Calculated properties

| Crystal | Space group | Theory | Result |
|---|---|---|---|
| La2IrPdAs2O2 | #115 | r²SCAN | mean Bader charge (La) 2.01 e; mean Bader charge (Ir) -0.54 e; mean Bader charge (Pd) -0.22 e; mean Bader charge (As) -0.27 e; mean Bader charge (O) -1.36 e |
| Mg10Si3O14(OH)4 | Pnnm | r²SCAN | mean Bader charge (Mg) 1.75 e; mean Bader charge (H) 0.58 e; mean Bader charge (Si) 3.30 e; mean Bader charge (O) -1.65 e |
| YPdBi | P63mc | r²SCAN | mean Bader charge (Y) 1.69 e; mean Bader charge (Pd) -0.96 e; mean Bader charge (Bi) -0.73 e |
| ordered CdSe0.75S0.25 | #31 | r2SCAN+rVV10 | mean Bader charge (Cd) 0.85 e; mean Bader charge (Se) -0.82 e; mean Bader charge (S) -0.93 e |
| Sr2Pd3AsP2 | Immm | r²SCAN | mean Bader charge (Sr) 1.42 e; mean Bader charge (Pd) -0.36 e; mean Bader charge (As) -0.53 e; mean Bader charge (P) -0.61 e |
| Cs2PaI2Cl4 | #139 | r2SCAN+rVV10 | mean Bader charge (Cs) 0.87 e; mean Bader charge (Pa) 2.34 e; mean Bader charge (I) -0.61 e; mean Bader charge (Cl) -0.71 e |
| ordered In1.5Al0.5F3 | #69 | r²SCAN | mean Bader charge (In) 0.92 e; mean Bader charge (Al) 2.63 e; mean Bader charge (F) -0.90 e |
| CeSbTe | #62 | r2SCAN+rVV10 | mean Bader charge (Ce) 1.60 e; mean Bader charge (Sb) -0.52 e; mean Bader charge (Te) -1.08 e |
| Sr2CrO3Br | #129 | r2SCAN+U+rVV10 | mean Bader charge (Sr) 1.57 e; mean Bader charge (Cr) 1.78 e; mean Bader charge (O) -1.38 e; mean Bader charge (Br) -0.78 e |
| Ca-Y-Fe compound Ca2Y5Fe2 | #64 | r²SCAN | mean Bader charge (Ca) 0.87 e; mean Bader charge (Y) 0.52 e; mean Bader charge (Fe) -2.17 e |
| Ca-Cu-Zn compound Ca3Cu2Zn3 | #63 | r²SCAN | mean Bader charge (Ca) 1.33 e; mean Bader charge (Cu) -0.85 e; mean Bader charge (Zn) -0.76 e |
| Cs4BaP6O18 | P31c | r²SCAN | mean Bader charge (Cs) 0.91 e; mean Bader charge (Ba) 1.75 e; mean Bader charge (P) 3.84 e; mean Bader charge (O) -1.58 e |
| MgSiAsP | #9 | r²SCAN | mean Bader charge (Mg) 1.61 e; mean Bader charge (Si) 1.78 e; mean Bader charge (As) -1.53 e; mean Bader charge (P) -1.87 e |
| thallium scandium fluoride (Tl2ScF5) | #15 | r²SCAN | mean Bader charge (Tl) 0.88 e; mean Bader charge (Sc) 2.24 e; mean Bader charge (F) -0.80 e |
| Sc-Ni-Al compound Sc2Ni3Al | #194 | r²SCAN | mean Bader charge (Sc) 1.49 e; mean Bader charge (Ni) -1.36 e; mean Bader charge (Al) 1.11 e |
| barium cerium zinc nitride (BaCe2ZnN4) | #63 | r²SCAN | mean Bader charge (Ba) 1.41 e; mean Bader charge (Ce) 2.01 e; mean Bader charge (Zn) 0.93 e; mean Bader charge (N) -1.59 e |
| TiTaCAs | #187 | r²SCAN | mean Bader charge (Ti) 1.59 e; mean Bader charge (Ta) 1.62 e; mean Bader charge (C) -2.00 e; mean Bader charge (As) -1.21 e |
| Pd-Al compound Pd13Al5 | #12 | r²SCAN | mean Bader charge (Pd) -0.73 e; mean Bader charge (Al) 1.90 e |
| TlBeMnS3 | Cmcm | r²SCAN | mean Bader charge (Tl) 0.69 e; mean Bader charge (Be) 1.67 e; mean Bader charge (Mn) 1.35 e; mean Bader charge (S) -1.24 e |
| Ag2Bi2S3Cl2 | P-1 | r²SCAN | mean Bader charge (Ag) 0.45 e; mean Bader charge (Bi) 1.42 e; mean Bader charge (S) -0.78 e; mean Bader charge (Cl) -0.70 e |
| La2Ni4GeP3 | #115 | r²SCAN | mean Bader charge (La) 1.55 e; mean Bader charge (Ni) -0.12 e; mean Bader charge (Ge) -0.08 e; mean Bader charge (P) -0.84 e |
| Co-Rh-Pt compound Co6RhPt | #187 | r²SCAN | mean Bader charge (Co) 0.24 e; mean Bader charge (Rh) -0.53 e; mean Bader charge (Pt) -0.91 e |
| La12InGa5 | Immm | r²SCAN | mean Bader charge (La) 0.85 e; mean Bader charge (In) -2.07 e; mean Bader charge (Ga) -1.63 e |
| La-Mg-Ru compound LaMg4Ru | #51 | r²SCAN | mean Bader charge (La) 0.95 e; mean Bader charge (Mg) 0.88 e; mean Bader charge (Ru) -4.29 e |
| La-Ni-Ru compound La4Ni2Ru | #122 | r²SCAN | mean Bader charge (La) 1.09 e; mean Bader charge (Ni) -1.33 e; mean Bader charge (Ru) -1.72 e |
| Cu3Ir3S8 | R-3m | r²SCAN | mean Bader charge (Cu) 0.65 e; mean Bader charge (Ir) 0.67 e; mean Bader charge (S) -0.49 e |
| strontium nickel iron oxide (Sr4NiFe3O12) | #229 | r2SCAN+U | mean Bader charge (Sr) 1.63 e; mean Bader charge (Ni) 1.48 e; mean Bader charge (Fe) 1.96 e; mean Bader charge (O) -1.16 e |
| potassium thallium copper bromide (K2TlCuBr5) | #36 | r2SCAN+U+rVV10 | mean Bader charge (K) 0.84 e; mean Bader charge (Tl) 0.83 e; mean Bader charge (Cu) 0.54 e; mean Bader charge (Br) -0.61 e |
| silver cadmium tin telluride (Ag2CdSnTe4) | #121 | r2SCAN+rVV10 | mean Bader charge (Ag) 0.13 e; mean Bader charge (Cd) 0.60 e; mean Bader charge (Sn) 0.82 e; mean Bader charge (Te) -0.42 e |
| TlFe2PdCl8 | C2/m | r2SCAN+U+rVV10 | mean Bader charge (Tl) 0.82 e; mean Bader charge (Fe) 1.58 e; mean Bader charge (Pd) 0.61 e; mean Bader charge (Cl) -0.57 e |
| magnesium iridium phosphide (Mg3Ir2P2) | #63 | r²SCAN | mean Bader charge (Mg) 1.63 e; mean Bader charge (Ir) -1.54 e; mean Bader charge (P) -0.90 e |
| LaTaON2 | #1 | r²SCAN | mean Bader charge (La) 2.03 e; mean Bader charge (Ta) 2.69 e; mean Bader charge (O) -1.38 e; mean Bader charge (N) -1.67 e |